Computed values

When RbKB2Br8 (space group R-3) is calculated with r2SCAN+rVV10, the density-of-states mass of conduction electrons is 1.4 m_e, the effective density of states in the conduction band at 300 K is 4e+19 cm⁻³, the CB1–CB2 separation is 0.07 eV, the effective mass of holes is 4.8 m_e, the m_dh* is 6.8 m_e and the valence-band effective DOS at 300 K is 4.4e+20 cm⁻³.
We ran r2SCAN+rVV10 on PaI3Br (space group C2/m) and found that its density-of-states mass of conduction electrons is 12 m_e, its effective density of states in the conduction band at 300 K is 1e+21 cm⁻³, its separation between the lowest conduction band and the next one of the same spin is 0.00 eV, its m_dh* is 29 m_e, its valence-band effective DOS at 300 K is 3.9e+21 cm⁻³ and its energy offset ΔE to the next same-spin valence band is 0.00 eV.
When Cs3Rb3CaCl8 (space group #166) is calculated with r2SCAN+rVV10, the density-of-states mass of conduction electrons is 0.52 m_e, the effective density of states in the conduction band at 300 K is 9.3e+18 cm⁻³, the CB1–CB2 separation is 0.81 eV, the effective mass of holes is 5.0 m_e, the m_dh* is 14 m_e and the valence-band effective DOS at 300 K is 1.3e+21 cm⁻³.
We ran r2SCAN meta-GGA on K3NaZn2F8 (space group #164) and found that its density-of-states mass of conduction electrons is 0.63 m_e, its effective density of states in the conduction band at 300 K is 1.3e+19 cm⁻³, its CB1–CB2 separation is 2.37 eV, its effective mass of holes is 13 m_e, its m_dh* is 23 m_e and its valence-band effective DOS at 300 K is 2.7e+21 cm⁻³.
When AcSeF (space group #194) is calculated with r2SCAN meta-GGA, the density-of-states mass of conduction electrons is 0.39 m_e, the effective density of states in the conduction band at 300 K is 6.1e+18 cm⁻³, the CB1–CB2 separation is 1.71 eV, the effective mass of holes is 0.89 m_e, the m_dh* is 0.95 m_e and the valence-band effective DOS at 300 K is 2.3e+19 cm⁻³.
When PbTaSbO6 (space group P-31c) is calculated with r2SCAN meta-GGA, the density-of-states mass of conduction electrons is 0.56 m_e, the effective density of states in the conduction band at 300 K is 1.1e+19 cm⁻³, the CB1–CB2 separation is 0.27 eV, the effective mass of holes is 0.72 m_e, the m_dh* is 0.71 m_e and the valence-band effective DOS at 300 K is 1.5e+19 cm⁻³.
We ran r2SCAN+rVV10 on tetragonal thallium indium diselenide and found that its density-of-states mass of conduction electrons is 0.43 m_e, its effective density of states in the conduction band at 300 K is 7e+18 cm⁻³, its CB1–CB2 separation is 1.43 eV, its effective mass of holes is 0.48 m_e, its m_dh* is 0.59 m_e and its valence-band effective DOS at 300 K is 1.1e+19 cm⁻³.
We ran r2SCAN meta-GGA on SrGa2SnO6 (space group #148) and found that its density-of-states mass of conduction electrons is 0.36 m_e, its effective density of states in the conduction band at 300 K is 5.5e+18 cm⁻³, its CB1–CB2 separation is 3.32 eV, its effective mass of holes is 4.0 m_e, its m_dh* is 20 m_e and its valence-band effective DOS at 300 K is 2.3e+21 cm⁻³.
We ran r2SCAN+rVV10 on K5SrNbP4 (space group #9) and found that its density-of-states mass of conduction electrons is 4.1 m_e, its effective density of states in the conduction band at 300 K is 2.1e+20 cm⁻³, its CB1–CB2 separation is 0.20 eV, its effective mass of holes is 9.0 m_e, its m_dh* is 9.1 m_e and its valence-band effective DOS at 300 K is 6.9e+20 cm⁻³.
When C10H6O2S2 (space group #14) is calculated with r2SCAN+rVV10, the density-of-states mass of conduction electrons is 6.0 m_e, the effective density of states in the conduction band at 300 K is 3.7e+20 cm⁻³, the CB1–CB2 separation is 0.00 eV, the effective mass of holes is 3.8 m_e, the m_dh* is 6.2 m_e and the valence-band effective DOS at 300 K is 3.9e+20 cm⁻³.
When CsRe3O6F10 (space group #2) is calculated with r2SCAN meta-GGA, the density-of-states mass of conduction electrons is 16 m_e, the effective density of states in the conduction band at 300 K is 1.7e+21 cm⁻³, the CB1–CB2 separation is 0.03 eV, the m_dh* is 18 m_e, the valence-band effective DOS at 300 K is 1.9e+21 cm⁻³ and the valence-band separation E_v1 − E_v2 is 0.05 eV.
We ran r2SCAN+rVV10 on Na3DyBi2Se6 (space group #12) and found that its density-of-states mass of conduction electrons is 1.2 m_e, its effective density of states in the conduction band at 300 K is 3.2e+19 cm⁻³, its CB1–CB2 separation is 0.68 eV, its effective mass of holes is 0.56 m_e, its m_dh* is 0.99 m_e and its valence-band effective DOS at 300 K is 2.5e+19 cm⁻³.
We ran r2SCAN meta-GGA on Li2Ba2UN4 (space group #12) and found that its density-of-states mass of conduction electrons is 4.4 m_e, its effective density of states in the conduction band at 300 K is 2.3e+20 cm⁻³, its CB1–CB2 separation is 0.01 eV, its effective mass of holes is 1.4 m_e, its m_dh* is 1.9 m_e and its valence-band effective DOS at 300 K is 6.8e+19 cm⁻³.
We ran r2SCAN meta-GGA on Li4Mo5O17 (space group #2) and found that its density-of-states mass of conduction electrons is 14 m_e, its effective density of states in the conduction band at 300 K is 1.3e+21 cm⁻³, its CB1–CB2 separation is 0.06 eV, its effective mass of holes is 25 m_e, its m_dh* is 12 m_e and its valence-band effective DOS at 300 K is 1e+21 cm⁻³.
When Mg2CdPuO6 (space group R3) is calculated with r2SCAN meta-GGA, the density-of-states mass of conduction electrons is 27 m_e, the effective density of states in the conduction band at 300 K is 3.6e+21 cm⁻³, the separation between the lowest conduction band and the next one of the same spin is 0.00 eV, the absolute energy difference between the majority- and minority-spin conduction band edges is 0.64 eV, the effective mass of holes is 4.9 m_e and the m_dh* is 10 m_e.
We ran r2SCAN+U on CaLaMo2O8 (space group #82) and found that its density-of-states mass of conduction electrons is 3.7 m_e, its effective density of states in the conduction band at 300 K is 1.8e+20 cm⁻³, its separation between the lowest conduction band and the next one of the same spin is 0.03 eV, its m_dh* is 22 m_e, its valence-band effective DOS at 300 K is 2.6e+21 cm⁻³ and its energy offset ΔE to the next same-spin valence band is 2.60 eV.
When MnScCl5 (space group C2/c) is calculated with r2SCAN+U+rVV10, the density-of-states mass of conduction electrons is 9.9 m_e, the effective density of states in the conduction band at 300 K is 7.8e+20 cm⁻³, the separation between the lowest conduction band and the next one of the same spin is 0.03 eV, the effective mass of holes is 11 m_e, the m_dh* is 9.3 m_e and the valence-band effective DOS at 300 K is 7.1e+20 cm⁻³.
When C9H11AlN2 (space group #12) is calculated with r2SCAN+rVV10, the density-of-states mass of conduction electrons is 7.7 m_e, the effective density of states in the conduction band at 300 K is 5.3e+20 cm⁻³, the CB1–CB2 separation is 0.10 eV, the effective mass of holes is 2.0 m_e, the m_dh* is 2.0 m_e and the valence-band effective DOS at 300 K is 7e+19 cm⁻³.
We ran r2SCAN+rVV10 on Ga2SeS2 (space group I41md) and found that its density-of-states mass of conduction electrons is 1.3 m_e, its effective density of states in the conduction band at 300 K is 3.6e+19 cm⁻³, its CB1–CB2 separation is 0.15 eV, its effective mass of holes is 2.1 m_e, its m_dh* is 3.4 m_e and its valence-band effective DOS at 300 K is 1.5e+20 cm⁻³.
When Tb2O(SeO3)2 (space group #138) is calculated with r2SCAN meta-GGA, the density-of-states mass of conduction electrons is 1.7 m_e, the effective density of states in the conduction band at 300 K is 5.5e+19 cm⁻³, the CB1–CB2 separation is 0.12 eV, the effective mass of holes is 2.5 m_e, the m_dh* is 7.2 m_e and the valence-band effective DOS at 300 K is 4.9e+20 cm⁻³.
When MnSc2Se4 (space group #12) is calculated with r2SCAN meta-GGA, the density-of-states mass of conduction electrons is 1.6 m_e, the effective density of states in the conduction band at 300 K is 5.3e+19 cm⁻³, the separation between the lowest conduction band and the next one of the same spin is 0.24 eV, the effective mass of holes is 0.57 m_e, the m_dh* is 0.65 m_e and the valence-band effective DOS at 300 K is 1.3e+19 cm⁻³.
We ran r2SCAN meta-GGA on K3Cu2PdF9 (space group #123) and found that its density-of-states mass of conduction electrons is 3.8 m_e, its effective density of states in the conduction band at 300 K is 1.9e+20 cm⁻³, its separation between the lowest conduction band and the next one of the same spin is 0.24 eV, its effective mass of holes is 1.5 m_e, its m_dh* is 3.7 m_e and its valence-band effective DOS at 300 K is 1.8e+20 cm⁻³.
When CaFe3Si4O12 (space group C2) is calculated with r2SCAN+U, the density-of-states mass of conduction electrons is 1.2 m_e, the effective density of states in the conduction band at 300 K is 3.2e+19 cm⁻³, the separation between the lowest conduction band and the next one of the same spin is 0.05 eV, the effective mass of holes is 36 m_e, the m_dh* is 15 m_e and the valence-band effective DOS at 300 K is 1.4e+21 cm⁻³.
When Bi2NiInO6 (space group #7) is calculated with r2SCAN+U, the density-of-states mass of conduction electrons is 3.7 m_e, the effective density of states in the conduction band at 300 K is 1.8e+20 cm⁻³, the separation between the lowest conduction band and the next one of the same spin is 2.58 eV, the effective mass of holes is 5.1 m_e, the m_dh* is 7.7 m_e and the valence-band effective DOS at 300 K is 5.4e+20 cm⁻³.